Hg2Ge2Sb3P (C2, No. 5) | r2SCAN+rVV10 | lowest E_f (antisite pair): 0.53 eV
Na2MgSn (P6_3/mmc, No. 194) | r²SCAN | lowest E_f (antisite pair): 0.76 eV
Ge5Te6 (R-3m, No. 166) | r²SCAN | lowest E_f (antisite pair): 0.74 eV
BaCu2GeS4 (P3_121, No. 152) | r2SCAN+rVV10 (remark: another defect is cheaper) | lowest E_f (antisite pair): 2.53 eV
Mn5Ga3 (Cmmm, No. 65) | r²SCAN | lowest E_f (antisite pair): 0.05 eV
FeCoSi2 (P2_1, No. 4) | r²SCAN | lowest E_f (antisite pair): 0.06 eV
černýite (Cu2CdSnS4), elements: metals | r2SCANh | lowest E_f (antisite pair): 0.30 eV
Ag3CuS2 (I41/a) | r²SCAN | lowest E_f (antisite pair): 0.33 eV